crystal  space group  functional  lowest optical phonon frequency at Γ (imaginary shown as negative) [1/cm]
hafnium niobium vanadium nitride HfNb2VN4  P3m1  PET-OMat-S (machine-learned potential)  88.90
CoNi2Al2  R-3m  EAM (force field)  103.6
RhPtPd2Ga2  Pmc21  PET-MAD-S 1.6 (machine-learned potential)  72.84
Zr6C2O  Pnnm  DFT-PBEsol  62.21